First-principles data

At the DFT-r2SCAN level, Co7Ga3 (space group C2/m, no. 12) shows a plasma frequency of 5.40 eV, a vF,rms of 5.21 ×10⁵ m/s, a bulk resistivity × electron mean free path of 11.8 ×10⁻¹⁶ Ω m², a smallest principal plasma frequency of 4.98 eV, a largest principal plasma frequency of 5.77 eV and a ρλ product along the best axis of 9.17 ×10⁻¹⁶ Ω m².
At the DFT-r2SCAN level, CaMgPt2 (space group Pmmm, no. 47) shows a n(Pt 5d) per atom summed over filled states of 9.4 and a centre of gravity of the occupied Pt 5d states with respect to the Fermi energy of -2.90 eV.